Computed values

interstitial H near the interface of SiO2 on Si0.75Ge0.25(110) strained to Si, 0.4 Å into the amorphous SiO2 from interface 1, bonded to 1 Si at charge +1, bonded to 1 Si at charge -1, Fermi level at the VBM of Si0.75Ge0.25, against H2 molecules
functional: HSE06
remark: one site in one model; its rebonding leaves an atom further out short of a bond; not checked against measurements
ΔEf, charge state -1: 1.56 eV

Al on Si's site near the interface of SiO2 on the polar faces of Al0.25Ga0.75N, 3.8 Å into the amorphous SiO2 from interface 2, the N face, (000-1), of Al0.25Ga0.75N against SiO2, at a site bonded to 4 O, Fermi level at the VBM of Al0.25Ga0.75N, against fcc Al and Si
functional: HISS
remark: one site in one model; a hybrid's energy for a metal is a doubtful reference; not checked against measurements
ΔEf, charge state 0: 2.79 eV
ΔEf, charge state -1: 3.42 eV

adsorbed CH3CCH3 on Al-terminated NiAl(100)
functional: r2SCAN+rVV10//rev-vdW-DF2
remark: the same calculation in rev-vdW-DF2 missed its lab check
E_f (vs. CH4(g), H2(g)): 1.82 eV

Ti(HN(CH3)2)(N(CH3)2)Cp(NH) adsorbed on N/Ti-terminated TiN(100)
functional: optB88-vdW//rev-vdW-DF2
remark: the same calculation in rev-vdW-DF2 missed its lab check; some starts fell apart, so it may be short-lived
formation energy referenced to solid Ti and gas-phase CH4, NH3 and H2: 5.34 eV